{"compound": "F6Na4O2", "space_group": "No. 2", "method": "r2SCAN", "electron DOS effective mass [m₀]": 9.2, "electron effective density of states (Nc) at room temperature [cm^-3]": 7e+20, "gap to the next-higher conduction band [eV]": 0.52, "valence-band hole effective mass [m₀]": 24, "hole DOS effective mass [m₀]": 17, "effective DOS Nv (T = 300 K) [cm^-3]": 1.7e+21}
{"compound": "BaCdF6Ni", "space_group": "No. 163", "method": "r²SCAN+U", "electron DOS effective mass [m₀]": 0.40, "electron effective density of states (Nc) at room temperature [cm^-3]": 6.2e+18, "energy distance to the next-lowest conduction band with the same spin orientation [eV]": 0.81, "energy separation to the opposite-spin conduction band minimum [eV]": 0.05, "hole DOS effective mass [m₀]": 30, "effective DOS Nv (T = 300 K) [cm^-3]": 4.1e+21}
{"compound": "Si", "space_group": "No. 11", "method": "r2SCAN", "electron DOS effective mass [m₀]": 0.80, "electron effective density of states (Nc) at room temperature [cm^-3]": 1.8e+19, "gap to the next-higher conduction band [eV]": 0.98, "valence-band hole effective mass [m₀]": 0.39, "hole DOS effective mass [m₀]": 0.72, "effective DOS Nv (T = 300 K) [cm^-3]": 1.5e+19, "experimental value": "Si (Fd-3m): hole mass 0.49 m_e (300 K)"}
{"compound": "FeLi2O8P2V", "space_group": "No. 11", "method": "r²SCAN+U", "electron DOS effective mass [m₀]": 10, "electron effective density of states (Nc) at room temperature [cm^-3]": 8.5e+20, "energy distance to the next-lowest conduction band with the same spin orientation [eV]": 0.09, "valence-band hole effective mass [m₀]": 26, "hole DOS effective mass [m₀]": 15, "effective DOS Nv (T = 300 K) [cm^-3]": 1.5e+21}